DFT results

hexagonal SrPdAu$_{4}$ in P$\bar{6}$m2 was studied in PBEsol, where its mean density of states in a window of roughly ±0.4 eV centred on E$_{F}$ equals 0.268 states/eV per atom.
Within PBEsol, tetragonal Sc$_{2}$Ti$_{2}$GaGe in P4/nmm (superlattice with a 2 + 2 repeat) is found to have a mean density of states in a window of roughly ±0.4 eV centred on E$_{F}$ of 0.998 states/eV per atom.